ordered GeSe0.25S0.75 in P-1, No. 2 by HSE06 => least vertical distance from the electrons' band to the next, near its edge, in HSE06, up to 5 eV 0.02 eV, limited density-of-states mass of the electrons in HSE06 0.76 mₑ
Ca3Al2As4 in C2/c by Boltzmann equation in r²SCAN => share of the lattice thermal conductivity that is tunnelling between modes at 300 K by the Boltzmann equation in r2SCAN 11.90 %, ratio of the best direction's lattice thermal conductivity to the worst's at 300 K by the Boltzmann equation in r2SCAN 1.45, lattice thermal conductivity in its worst direction at 300 K by the Boltzmann equation in r2SCAN 1.62 W/(m K), mean width of the phonons, as a share of their frequency, at 300 K by the Boltzmann equation in r2SCAN 1.80 %, mean lattice thermal conductivity at 300 K by the Boltzmann equation in r2SCAN 2.10 W/(m K)